| crystal | symmetry | case | method | remark | surface energy σ [J/m2] |
|---|---|---|---|---|---|
| RbSrCl2Br | No. 127 | (101) face, 4.7 Å thick film | PET-MAD-S 1.6 (machine-learned potential) | - | 0.29 |
| KZn4P3 | R-3m | (11-20) surface, 10.0 Å film | r²SCAN+rVV10 | - | 0.69 |
| La3RhPt2In3 | No. 189 | (10-10) face, 6.6 Å thick film | DFT-r2SCAN | - | 1.16 |
| Y3NiZn2Al3 | No. 189 | (10-10) face, 6.0 Å thick film | vdW-DF3-opt2 | doubtful: it includes the strain energy of another functional's geometry | 1.48 |
| Na2TlPO4 | No. 121 | (100) face, 5.6 Å thick film | MACE-MPA-0 (machine-learned potential) | - | 0.32 |
| Mg6Sn5Bi | Immm | (001) surface, 7.2 Å film | DFT-HSE06 | doubtful: it includes the strain energy of another functional's geometry | 0.53 |
| Cs2TcBr6 | Fm-3m | (111) surface, 12.1 Å film | DFT-r2SCAN | - | 0.09 |
| Ti5VIr6 | No. 71 | (001) face, 18.2 Å thick film | PET-OMat-S (machine-learned potential) | - | 2.40 |
| LaBS3 | No. 11 | (100) face, 10.0 Å thick film | DFT-r2SCAN | - | 0.25 |
| MgPt5Pd2 | I4/mmm | (100) surface, 7.8 Å film | SevenNet-0 (machine-learned potential) | - | 1.57 |
| Mn5Ir | No. 189 | (10-10) face, 3.8 Å thick film | DFT-PBEsol | doubtful | 3.44 |
| UO3 | No. 19 | (100) face, 13.0 Å thick film | PBEsol+D4 | doubtful: it includes the strain energy of another functional's geometry | 0.87 |
| FeCo3Ni3 | No. 160 | (11-20) face, 3.7 Å thick film | MACE-MPA-0 (machine-learned potential) | - | 2.41 |
| MgNiO3 | No. 148 | (0001) face, 4.5 Å thick film | PET-OMAD-S (machine-learned potential) | - | 1.10 |
| MgGa | Cmcm | (100) surface, 9.8 Å film | DFT-r2SCAN | - | 0.85 |
| ordered GaP0.75Sb0.25 | No. 121 | (100) face, 8.4 Å thick film | DFT-r2SCAN | doubtful: it includes the strain energy of another functional's geometry | 1.11 |